FeAsO₃ (No. 62) by hybrid DFT (HSE06) → net magnetic moment μ 0.00 μ_B/atom
Y₃GeSe₂(010) surface (No. 71) by DFT (r2SCAN) → surface energy γ 0.71 J/m2
SrY2Si3O10 (P-1) by DFT (r2SCAN) → compression modulus 98 GPa
Hf₂MgN₃(101) surface (No. 62) by DFT (r2SCAN) → surface energy γ 1.76 J/m2